compound  theory  remark  n-type Schottky barrier [eV]  p-type Schottky barrier [eV]
P63/mmc Ti(10-11) on P4/nmm BiOCl(001)  r2SCAN+rVV10 with HSE06 band edges  this method failed a lab check: a barrier's change between two metals on one substrate  2.08  1.29
Nd(0001)/CaZnF$_4$(112) Schottky contact  r2SCAN+rVV10 with HSE06 band edges  this method failed a lab check: a barrier's change between two metals on one substrate; 4f levels left out  0.440  7.38